DFT results

| Formula | Symmetry | Case | Method | Remark | Result | lab value |
|---|---|---|---|---|---|---|
| polar o-phase of Hf$_{0.5}$Zr$_{0.5}$O$_{2}$ (space group Pca2_1) doped with V at 12.5% of cation sites and charge-balanced by vacancies on 3.12% of cation sites | - | zero external stress, random alloy modelled by one Zr$_{14}$Hf$_{13}$V$_{4}$O$_{64}$ SQS | HSE06 | not checked against measurements; the polar phase is strongly distorted | lattice parameter a 5.385 angstrom; b 4.991 angstrom; c 5.084 angstrom | - |
| CdHf$_{2}$ | I4/mmm | - | r²SCAN | - | lattice parameter a 3.067 angstrom; lattice constant c 13.776 angstrom | a = 3.27, c = 11.88 Å (MoSi2 type) |
| SrHfO$_{3}$ perovskite containing 1 hafnium vacancy and 2 oxygen vacancies per 8 formula units | - | most favorable arrangement found, cell and ions relaxed, space group P1, referred to pseudo-cubic axes a ≤ b ≤ c | LDA | not checked against measurements | lattice parameter a 4.010 angstrom; lattice constant b 4.013 angstrom; lattice constant c 4.083 angstrom; formula-unit volume 65.68 Å^3; mean angle subtended at a shared anion by adjacent octahedral cations 156.4 degrees; maximum deviation of the cell angles from 90° 1.2 degrees | - |
| Zn/O co-substituted zinc-blende AlN with cation-site Zn and anion-site O fractions of 8.33% and 8.33% respectively | - | zero external stress, random alloy modelled by one Al$_{44}$Zn$_{4}$N$_{44}$O$_{4}$ SQS | GGA-PBEsol | not checked against measurements | lattice parameter a 4.388 angstrom | - |
| AlN in the flat-layer P6_3/mmc-type hexagonal structure (planarity imposed), 25% of cation sites occupied by Y | - | zero external stress, random alloy modelled by one Al$_{36}$Y$_{12}$N$_{48}$ SQS | r2SCAN+rVV10 | not checked against measurements | lattice parameter a 3.455 angstrom; c 4.466 angstrom | - |
| wurtzite ZnO with Sr on 8.33% of the cation sites | - | stress-free, one quasi-random Zn44Sr4O48 cell | GGA-PBEsol | not checked against measurements | lattice parameter a 3.289 angstrom; c 5.257 angstrom | - |
| GaN in the flat-layer P6_3/mmc-type hexagonal structure (planarity imposed), 50% of cation sites occupied by In | - | zero external stress, random alloy modelled by one Ga$_{24}$In$_{24}$N$_{48}$ SQS | r²SCAN | not checked against measurements | lattice parameter a 3.515 angstrom; c 4.883 angstrom | - |
| zincblende Al$_{0.67}$Sc$_{0.33}$N with 8.33% Gd cation substitution | - | zero external stress, random alloy modelled by one Al$_{28}$Sc$_{16}$Gd$_{4}$N$_{48}$ SQS | GGA-PBEsol | not checked against measurements | lattice parameter a 4.605 angstrom | - |
| wurtzite Al0.75Sc0.25N with Si on 6.25% of the cation sites and compensating vacancies on 2.08% of the cation sites | - | (0001) film at +1% biaxial strain, one quasi-random Al32Sc12Si3N48 cell | r2SCAN+rVV10 | not checked against measurements | lattice parameter a 3.244 angstrom; c 4.942 angstrom | - |
| polar orthorhombic (Pca21) HfO2 with Y on 6.25% of the cation sites and compensating vacancies on 1.56% of the O sites | - | (111) film at -3% biaxial strain, one quasi-random Hf30Y2O63 cell | r2SCAN+rVV10 | not checked against measurements | lattice parameter a 5.172 angstrom; b 4.984 angstrom; c 5.038 angstrom | - |
| Zn-Ta codoped zincblende GaN with 4.17% and 2.08% of the cations replaced, respectively | - | zero external stress, random alloy modelled by one Ga$_{45}$Zn$_{2}$TaN$_{48}$ SQS | GGA-PBEsol | not checked against measurements | lattice parameter a 4.510 angstrom | - |
| Ni$_{2}$LuGe$_{2}$ | I4/mmm | - | RPBE | - | lattice parameter a 4.0657 angstrom; lattice constant c 9.8723 angstrom | - |
| perovskite SrTiO$_{3}$ with 1 Ca substituting for Ti and 1 O vacancy per 4 formula units | - | most favorable arrangement found, cell and ions relaxed, space group Cm (No. 8), referred to pseudo-cubic axes a ≤ b ≤ c | LDA | not checked against measurements; the perovskite cell is partly reconstructed | lattice parameter a 3.851 angstrom; lattice constant b 3.862 angstrom; lattice constant c 4.117 angstrom; formula-unit volume 61.20 Å^3; mean angle subtended at a shared anion by adjacent octahedral cations 160.2 degrees; maximum deviation of the cell angles from 90° 1.8 degrees | - |
| polar orthorhombic (Pca21) Hf0.5Zr0.5O2 with Ce on 6.25% of the cation sites | - | (001) film at 0% biaxial strain, one quasi-random Hf15Zr15Ce2O64 cell | LDA | not checked against measurements | lattice parameter a 5.215 angstrom; b 5.025 angstrom; c 5.043 angstrom | - |
| layered hexagonal (held flat) AlN with B on 8.33% of the cation sites | - | clamped to the wurtzite phase's (0001) plane at -1% biaxial strain, one quasi-random Al44B4N48 cell | r²SCAN | not checked against measurements | lattice parameter a 3.034 angstrom; c 4.697 angstrom | - |
| rock-salt MgO supercell with 1 of its 16 Mg atoms replaced by Be | - | (111) film clamped to the lattice of VN, space group Cm, pseudocubic axes a ≤ b ≤ c | GGA-PBEsol | not checked against measurements | lattice parameter a 4.130 angstrom; lattice constant b 4.130 angstrom; lattice constant c 4.141 angstrom; formula-unit volume 17.64 Å^3; maximum deviation of the cell angles from 90° 1.7 degrees | - |